Simulation summary

rev-vdW-DF2 with HSE06 band edges gives a Rh substitutional on Ga (Rh_Ga) in cubic AsGa (with the pure elements as reservoirs) (remark: not checked against measurements) a defect formation energy at mid-gap of 1.71 eV and a defect charge state q (E_F at midgap) of 0.00 e.
HSE06 gives interstitial B (B_i) in rutile GeO2 (space group No. 136) (with the pure elements as reservoirs) (remark: a lower state may be missing; not checked against measurements) a defect formation energy at mid-gap of -1.56 eV, a defect charge state q (E_F at midgap) of 3 e, a formation energy E_f of the defect with charge +3 for a Fermi level at the top of the valence band of -7.27 eV and a formation energy E_f of the defect with charge +1 for a Fermi level at the top of the valence band of -0.61 eV.
r²SCAN+rVV10 with HSE06 band edges gives Bi on P's site in zinc-blende InP (space group F-43m) (with the pure elements as reservoirs) (remark: not checked against measurements) a defect formation energy at mid-gap of 1.24 eV and a defect charge state q (E_F at midgap) of 0.00 e.
rev-vdW-DF2 with HSE06 band edges gives a N substitutional on O (N_O) in alpha-O2Te (space group No. 92) (with the pure elements as reservoirs) (remark: not checked against measurements) a defect formation energy at mid-gap of 3.66 eV and a defect charge state q (E_F at midgap) of -1 e.
HSE06 predicts that an As substitutional on Mo (As_Mo) in 2H-MoS2 (space group No. 194) (with the pure elements as reservoirs) (remark: a hybrid suits this metal reservoir poorly; not checked against measurements) has a defect formation energy at mid-gap of 5.43 eV, a defect charge state q (E_F at midgap) of -1 e, a formation energy E_f of the defect with charge 0 for a Fermi level at the top of the valence band of 5.85 eV, a formation energy E_f of the defect with charge -1 for a Fermi level at the top of the valence band of 6.16 eV and a formation energy E_f of the defect with charge -2 for a Fermi level at the top of the valence band of 7.58 eV.
HSE06 gives a Cu substitutional on Hf (Cu_Hf) in polar orthorhombic HfO2 (space group No. 29) (with the pure elements as reservoirs) (remark: a hybrid suits this metal reservoir poorly; not checked against measurements) a defect formation energy at mid-gap of 8.81 eV, a defect charge state q (E_F at midgap) of -2 e, a formation energy E_f of the defect with charge +4 for a Fermi level at the top of the valence band of 8.90 eV, a formation energy E_f of the defect with charge +3 for a Fermi level at the top of the valence band of 9.32 eV, a formation energy E_f of the defect with charge +1 for a Fermi level at the top of the valence band of 11.03 eV and a formation energy E_f of the defect with charge -1 for a Fermi level at the top of the valence band of 13.41 eV.
r²SCAN+rVV10 with HSE06 band edges predicts that Ga on In's site in In3AlAs4 (space group P-43m) (an ordered alloy, with the pure elements as reservoirs) (remark: not checked against measurements) has a defect formation energy at mid-gap of -0.06 eV and a defect charge state q (E_F at midgap) of 0.00 e.
r²SCAN with HSE06 band edges gives a Na substitutional on Hf (Na_Hf) in HfO4Zr (space group No. 2) (an ordered alloy, with the pure elements as reservoirs) (remark: not checked against measurements) a defect formation energy at mid-gap of 7.81 eV and a defect charge state q (E_F at midgap) of -3 e.